Calculated properties

optB88-vdW//rev-vdW-DF2 gives an adlayer of atomic Br on Si-terminated hexagonal MoSi2(10-11) (1.07 nm² cell) (remark: not checked against measurements; the surface itself rearranges) a mean reaction energy per adsorbate for forming the adlayer from Br2(g), at 1.9 nm⁻² of -1.82 eV, a mean reaction energy per adsorbate for forming the adlayer from Br2(g), at 5.6 nm⁻² of -1.66 eV, a mean reaction energy per adsorbate for forming the adlayer from Br2(g), at 6.6 nm⁻² of -1.64 eV, a mean reaction energy per adsorbate for forming the adlayer from Br2(g), at 7.5 nm⁻² of -1.58 eV and a mean reaction energy per adsorbate for forming the adlayer from Br2(g), at 8.4 nm⁻² of -1.53 eV.